Crystal; Space group; Theory; Sound velocity, longitudinal [km s⁻¹]; vT [km s⁻¹]; θ_Debye [K]; experiment
bcc K; -; AM05; 2.42; 1.21; 89.4; longitudinal speed of sound 2.47 km/s (293 K), transverse speed of sound 1.22 km/s (293 K), Debye temperature 100 K (bcc, 298 K)
C15 MgCu₂; -; optB88-vdW; 4.90; 2.47; 337; Debye temperature 332 K (C15)
Au1 La1 Sb2; P4/nmm; vdW-DF3-opt2; 3.44; 1.78; 199; -
Li; Im-3m; RPBE; 5.94; 2.87; 312; longitudinal speed of sound 6030 m/s (bcc, 293 K), transverse speed of sound 2820 m/s (at 12 MHz), Debye temperature 344 K (bcc)